{"compound": "GaBiS3", "space_group": "No. 11", "method": "vdW-DF3-opt1", "remark": "doubtful: it relaxed to a cell whose proportions differ from the given one's by over 8%", "hole mass (harmonic mean over directions) [m_e]": 0.523}
{"compound": "calcium zirconium trioxide", "space_group": "No. 63", "method": "r²SCAN+D3(BJ)", "hole mass (harmonic mean over directions) [m_e]": 0.990}
{"compound": "AgPbIrH6", "space_group": "No. 156", "method": "DFT-PBEsol", "hole mass (harmonic mean over directions) [m_e]": 0.663, "elastic constant C11 [GPa]": 63.50, "elastic constant C12 [GPa]": 59.51, "elastic constant C13 [GPa]": 9.35, "elastic constant C33 [GPa]": 39.50}
{"compound": "Ga2Te2Se", "space_group": "No. 109", "method": "DFT (r2SCAN)", "hole mass (harmonic mean over directions) [m_e]": 0.317, "highest zone-centre vibration of the computed cell [cm⁻¹]": 275.1}
{"compound": "CaHfN2", "space_group": "No. 129", "method": "mBEEF", "hole mass (harmonic mean over directions) [m_e]": 0.658}
{"compound": "Al4Se3SH4", "space_group": "No. 1", "method": "rVV10", "remark": "doubtful", "hole mass (harmonic mean over directions) [m_e]": 2.122}
{"compound": "MgLaNO", "space_group": "No. 26", "method": "DFT (r2SCAN)", "remark": "doubtful", "hole mass (harmonic mean over directions) [m_e]": 1.148}
{"compound": "Cu2InAlSe2S2", "space_group": "No. 1", "method": "DFT (r2SCAN)", "hole mass (harmonic mean over directions) [m_e]": 0.504, "highest zone-centre vibration of the computed cell [cm⁻¹]": 418.7, "energy of mixing from Cu2InAlS4 and Cu2InAlSe4 in the I-4 structure [meV/atom]": 3.363}
{"compound": "BaSiTeO6", "space_group": "P-6c2", "method": "DFT-PBEsol", "remark": "doubtful", "hole mass (harmonic mean over directions) [m_e]": 1.832}
{"compound": "Al3P2As", "space_group": "P-4m2", "method": "DFT-PBEsol", "hole mass (harmonic mean over directions) [m_e]": 0.323, "shear modulus (Hill average) [GPa]": 43.55, "Young's modulus (Hill average) [GPa]": 111.0, "elastic constant C11 [GPa]": 148.8, "elastic constant C12 [GPa]": 34.94}
{"compound": "CsNaTa2O6", "space_group": "No. 225", "method": "MGGAC", "remark": "doubtful", "hole mass (harmonic mean over directions) [m_e]": 1.514}
{"compound": "KInO2", "space_group": "No. 164", "method": "DFT-PBEsol", "remark": "doubtful", "hole mass (harmonic mean over directions) [m_e]": 1.449}
{"compound": "VRhGe", "space_group": "No. 216", "method": "DFT (LDA)", "remark": "doubtful: the gap is so narrow that the bands may be inverted", "hole mass (harmonic mean over directions) [m_e]": 0.424}
{"compound": "CdMg5S5Se", "space_group": "No. 156", "method": "r²SCAN+D3(BJ)", "hole mass (harmonic mean over directions) [m_e]": 0.730}
{"compound": "ordered InP0.8As0.2", "space_group": "No. 160", "method": "DFT (r2SCAN)", "hole mass (harmonic mean over directions) [m_e]": 0.151}
{"compound": "Cs2RbNbSe3Te", "space_group": "No. 8", "method": "hybrid DFT (HSE06)", "remark": "doubtful", "hole mass (harmonic mean over directions) [m_e]": 2.840}
{"compound": "HgMg3Se3Te", "space_group": "No. 156", "method": "DFT-PBEsol", "hole mass (harmonic mean over directions) [m_e]": 0.209, "shear modulus (Hill average) [GPa]": 13.31, "Young's modulus (Hill average) [GPa]": 36.28, "elastic constant C11 [GPa]": 65.81, "elastic constant C12 [GPa]": 38.98}
{"compound": "RbLaSe2", "space_group": "P-3m1", "method": "DFT (r2SCAN)", "hole mass (harmonic mean over directions) [m_e]": 0.700}
{"compound": "Ag2CuAsO4", "space_group": "No. 1", "method": "GAM", "remark": "doubtful: the gap is so narrow that the bands may be inverted", "hole mass (harmonic mean over directions) [m_e]": 2.738}
{"compound": "BaV2PdO8", "space_group": "No. 147", "method": "DFT (r2SCAN)", "hole mass (harmonic mean over directions) [m_e]": 2.409}
{"compound": "Y2Cu2Sn2Se5S", "space_group": "No. 1", "method": "DFT-PBEsol", "remark": "doubtful: the cells may differ in a second way, such as a distortion that only some of them made, so their differences needn't come from the stated change", "hole mass (harmonic mean over directions) [m_e]": 0.619}
{"compound": "Sr2CdB2O6", "space_group": "No. 12", "method": "DFT (r2SCAN)", "remark": "doubtful", "hole mass (harmonic mean over directions) [m_e]": 1.585}
{"compound": "potassium nitrite", "space_group": "No. 38", "method": "DFT (r2SCAN)", "remark": "doubtful", "hole mass (harmonic mean over directions) [m_e]": 2.966}
{"compound": "ordered Ga0.2Al0.8N", "space_group": "No. 82", "method": "HISS", "hole mass (harmonic mean over directions) [m_e]": 0.656, "shear modulus (Hill average) [GPa]": 135.6, "Young's modulus (Hill average) [GPa]": 338.0, "elastic constant C11 [GPa]": 367.5, "elastic constant C12 [GPa]": 126.6, "elastic constant C13 [GPa]": 171.5}